Simulation summary

Within ωB97M-V//ωB97X-D3(BJ), the gas-phase DEA pathway from Hf(NH₂)₄ to the fragment anion NH₂⁻ and its neutral counterpart Hf(NH₂)₃ (remark: not checked against measurements) is found to have a thermochemical threshold energy at 0 K of 3.95 eV.
WO₂Br → WOBr + O (gas phase) was studied in PBE0-D3(BJ)//ωB97X-D3(BJ) (remark: not checked against measurements), where its bond dissociation energy at 0 K equals 6.92 eV.